We ran r2SCAN+rVV10 on the (001) surface of Ti3Cu2O (P4132) (5.0 Å film) and found that its work function is 3.9 eV.

When a film, in (101̄1) orientation, of AlB₂ (approximately 10 Å thick, with Ti on the outermost Al sites) is calculated with HSE, the theoretical bandgap is 0.0 eV.